DFT-HSE06 run on (100)-oriented RuZn3 surface in I4/mmm, 9.3 Å slab finished: calculated E_gap = 0.00 eV